First-principles data

r2SCAN run on In2CuNi5 [Pbam, #55] finished: 3d orbital population per Ni atom (occupied states) = 8.9, band center ε_3d − E_F of occupied Ni states = -1.53 eV, 3d orbital population per Cu atom (occupied states) = 9.7, band center ε_3d − E_F of occupied Cu states = -3.01 eV, 5s orbital population per In atom (occupied states) = 1.3, band center ε_5s − E_F of occupied In states = -6.58 eV
r2SCAN run on NiCuIO6 [P42nm, #102] finished: 3d orbital population per Cu atom (occupied states) = 8.9, band center ε_3d − E_F of occupied Cu states = -3.56 eV, 3d orbital population per Ni atom (occupied states) = 8.1, band center ε_3d − E_F of occupied Ni states = -1.89 eV, 5p orbital population per I atom (occupied states) = 1.5, band center ε_5p − E_F of occupied I states = -7.33 eV